Simulation summary

Calculations on In5AlN3As3 in Cm with SevenNet-0 (machine-learned potential) yield a VRH shear modulus G of 15.73 GPa and a Hill-averaged Young's modulus of 43.44 GPa. Calculations on Cu2ZnSnS4 in I-42m with DFT-PBEsol yield a m.p. of 976.2 K. Experimentally, Cu2ZnSnS4 (I-4) has a melting point of 1253 K (incongruent, peritectic). Calculations on V3HfO8 in Pm with PW91 yield a magnetization M of 0.25 μ_B/atom. With DFT-PBEsol, we obtain for GeO2 in Pccn (+3% biaxial strain in the (001) plane) (remark: doubtful) a harmonic mean of the directional hole effective masses of 2.498 mₑ.